Calculated properties

[ωB97M-V//r2SCAN+rVV10 with a CCSD(T) cluster correction] α-cristobalite SiO2(101) with single silanols (one OH per surface Si) at 4.9 per nm², reaction O-SiH3* + N2O → O-SiH2(OH)* + N2 (oxidant's insertion; following O-H* + SiH3(NiPr2) → O-SiH3* + HNiPr2; the grafted Si is bonded to one O of the surface), 1.63 nm² cell (remark: not checked against measurements): adsorption energy of the reactant before it reacts (negative values mean binding) = -0.30 eV, energy change on going from the separated reactants to the separated products = -4.66 eV, energy of the adsorbed products relative to the separated reactants, before desorption = -4.84 eV, energy required to desorb the gaseous product = 0.17 eV
[ωB97M-V//r2SCAN+rVV10] H/Si(001)-(2×1) with rebonded SB-type steps, reaction Si3H8(g) + H* → SiH3* + Si2H6(g) (exchange with a surface group; the molecule's Si atom gives one of its own H atoms to the leaving group, and takes the surface's) at a surface Si atom that is rebonded to a step, 4.73 nm² cell (remark: not checked against measurements): adsorption energy of the reactant before it reacts (negative values mean binding) = -0.62 eV, energy change on going from the separated reactants to the separated products = -0.26 eV, energy of the adsorbed products relative to the separated reactants, before desorption = -0.68 eV, energy required to desorb the gaseous product = 0.42 eV